Simulation summary

Calculations on the (1 1 0) surface of rocksalt ZrC [Fm-3m] (d_slab = 6.7 Å) with PBE yield an average nearest-neighbour interatomic distance of 2.186 angstrom, a film thickness (nucleus to nucleus) of 4.728 angstrom and a shortest interatomic distance d_min of 2.177 angstrom. Calculations on the (110) surface of rock-salt TlBr [Fm-3m] (13.9 Å film) with PBEsol yield an average nearest-neighbour interatomic distance of 3.132 angstrom, a film thickness (nucleus to nucleus) of 11.62 angstrom and a shortest interatomic distance d_min of 3.100 angstrom.